First-principles data

- ordered Ba0.75Ca0.25S in Cmmm, orthorhombic: r2SCAN+rVV10 volume per atom 30.2 Å³ per atom
- GaF2 in C2/c, holes: r2SCAN + SOC maximum PF/τ at room temperature 8.7 ×10¹⁰ W/(m K² s), maximum PF/τ at 600 K 18 ×10¹⁰ W/(m K² s), maximum PF/τ at 900 K 24 ×10¹⁰ W/(m K² s)
- krausite (KFe(SO4)2·H2O): r2SCAN+U distance to the convex hull 0.0 meV per atom, density 2.80 g cm⁻³; vs observed: density = 2.84 g/cm³ (krausite, specific gravity)
- MgV2O4 in C2/c, monoclinic: r2SCAN+U and HSE06 highest longitudinal-optic (LO) polar mode frequency 765 cm-1